| formula | space group | case | functional | remark | result |
|---|---|---|---|---|---|
| uncovered Pt(111) surface | - | reaction OMe* + H* → MeOH (ligand's removal by adsorbed hydrogen; following MeOH → OMe* + H*), 1.07 nm² surface cell | r2SCAN+rVV10 | its electronic state is in doubt | ZPE correction to the barrier 0.01 eV; zero-point energy correction to the reaction energy to the separated products 0.15 eV |
| atomic H adsorbed on Ru(10-15) precovered with 17.7 Si per nm² | - | 1.35 nm² cell | rev-vdW-DF2 | the surface itself rearranges; the layer rearranges into a lower form than its reference; the layer is metastable | shortest H–Si bond length between adsorbate and surface 1.50 angstrom |
| one Cl<sub>2</sub> molecule on a suspended 1H-MoS<sub>2</sub> monolayer with a MoS₆ vacancy (one Mo plus its six S neighbours) | - | dissociated and chemically bound to the sheet | r2SCAN+rVV10 | one such state, which may not be the lowest | M<sub>tot</sub> (spin) 2 μ_B |
| gas-phase dissociation ScCp2(SH)⁺ → ScCp(SH) + Cp⁺ | - | - | ωB97M-V//ωB97X-D3(BJ) | not checked against measurements | dissociation energy D_0 4.73 eV |
| a-In-Sn-Zn-O (In:Sn:Zn = 1:1:1) containing an H_i defect | - | 150-atom supercell, sample 4, E<sub>F</sub> at the CBM, referenced to ½H<sub>2</sub> | HSE06 (relaxed in HSE06) | a learned potential made the glass; not checked against measurements | min. E<sub>f</sub> over sites (charge state +1) -1.41 eV; formation energy at the most stable site in charge state -1 (hydride only at charge -1) 1.09 eV; defect formation energy at the lowest-energy site (q = -1, OH beside two trapped electrons) 0.11 eV |
| monoclinic ZrO2 | P21/c | Al on Zr's site next to La on Zr's site, charge -1, spin 1/2, about C1 symmetry, nucleus: Zr with 7 O at 2.03 to 2.36 Å, 2.15 Å from the atom with the most spin | PBEsol on HSE06 geometries | this charge is never the stable one; the isotropic part lacks core polarization | anisotropic component (A∥ − A<sub>iso</sub>)/2 of the ⁹¹Zr hyperfine tensor -0.51 MHz |
| a-InGaZnO<sub>4</sub> | - | one Kr atom, at one cell's bottleneck, in a ring of 3 Ga, 2 In, 1 Zn and 6 O atoms, centred 0.95 Å from the nearest atom of the undisturbed glass, closest contact Kr to Zn 2.45 Å | PBE0-D3(BJ) on r2SCAN+rVV10 geometries | not checked against measurements; a learned potential made the glass; bonds of the glass change; one of the path's saddles is unconfirmed, so the barrier may be too low; a lower path may be missing | overall permeation barrier along the optimal minimum-energy path (MEP) through the glass, referenced to the isolated gas species 4.22 eV |
| wurtzite ZnS alloyed with Mg at 33.3% of the cation sites | - | 0 GPa, one Zn<sub>32</sub>Mg<sub>16</sub>S<sub>48</sub> quasirandom supercell, spatially uniform +P to −P switching through P6_3/mmc | PBEsol | - | P<sub>s</sub> = ΔP/2 along the c axis 61.2 μC cm⁻² |
| β-phase PbF<sub>2</sub>(111) | - | reaction Pb* + 2 F* + 2 HCl(g) → Pb vacancy + PbCl2(g) + 2 HF(g) at a top Pb atom (originally bonded to 7 F), 1.35 nm² surface cell | r2SCAN+rVV10 | this method missed its lab check on which materials etch; may include a rearrangement of the surface; the vacancy's form may be peculiar to r2SCAN+rVV10 | overall reaction energy per removed atom 2.02 eV |
| amorphous In-Ga-Zn oxide (In:Ga:Zn = 1:4:1) | - | Ga atom (bonded to 6 O at 1.88 to 2.20 Å), defect-free, quenched sample 7 | r2SCAN with semicore states | such values missed their lab check; a learned potential made the glass; the sign means little, as η is near 1 | ⁷¹Ga quadrupole coupling constant (C_Q) -20.4 MHz |
| wurtzite ZnO alloyed with Cd at 25% of the cation sites | - | (0001) film, -1% biaxial strain, one Zn<sub>36</sub>Cd<sub>12</sub>O<sub>48</sub> SQS, lowest-barrier unconstrained switching path found, 48 f.u. | HSE06 on r2SCAN+rVV10 geometries | not checked against measurements | energy barrier for polarization reversal 57.2 meV per formula unit |
| AlN in the flat-layer P6_3/mmc-type hexagonal structure (planarity imposed), with Zn on 16.7% and Ge on 16.7% of cation sites | - | cell and ions relaxed to zero stress, single Al<sub>32</sub>Zn<sub>8</sub>Ge<sub>8</sub>N<sub>48</sub> SQS cell | PBEsol | not checked against measurements | lattice parameter a 3.312 angstrom; cell length c 4.314 angstrom |
| amorphous In-Ga oxide (In:Ga = 1:5) | - | O atom (bonded to 2 Ga; to 1 In and 2 Ga without the defect; 2.51 Å from the defect) at interstitial H (charge -1; as H on metal; nearest metals In at 1.7 Å, Ga at 2.3 Å, Ga at 2.7 Å, Ga at 2.9 Å and Ga at 3.0 Å) | r2SCAN | not checked against measurements; a learned potential made the glass; usually not the lowest form at this charge; includes a lasting rearrangement of the glass; without the cell's charged background, about 0.2 eV higher per unit of positive charge; with the core hole its sign may differ | O 1s XPS binding energy shift (initial-state approximation) referenced to the mean of all O sites in the defect-free film -0.94 eV; initial-state O 1s core-level binding energy shift relative to the same atom in the defect-free structure -0.66 eV |
| rhodium aluminide (RhAl) | Pm-3m | tungsten dopant on an aluminum site | r2SCAN | not checked against measurements | dissolution energy of W with elemental bulk W and Al as reference states 3.97 eV |
| TiSi | Pnma | randomly placed interstitial C atoms, 6.2 per 100 lattice sites | r2SCAN on PBEsol geometries | the interstitials may not be on their most stable site | DOS at E<sub>F</sub> 0.38 states/(eV atom) |
| zinc oxide (ZnO) | - | silver dopant on a zinc site paired with a gallium dopant on a zinc site, lowest formation energy configuration for each q | r2SCAN | not checked against measurements | defect relaxation volume for q = 0 7.0 Å3; slope of the defect formation energy versus biaxial strain in the (001) plane (tensile positive) for charge state 0 -68 meV/%; dE_f/dε for uniaxial stress ∥ [100] (ε > 0 in tension, q = 0, min. over orientations) -24 meV/%; strain derivative of the defect formation energy for uniaxial stress along [100] (tensile strain positive), charge state 0, maximum over defect orientations -14 meV/% |